DFT results

Ga_As defect near the HfO2-on-GaAs(110) interface, GaAs side of interface 1 (upper (110) face, against HfO2), 5.2 Å deep, coordinated by 4 Ga by TASK (remark: one site in one model; shallow levels aren't counted) → lowest-energy charge state with the Fermi level at the GaAs valence band edge 0.00 e, stable charge state at the CBM of GaAs -2 e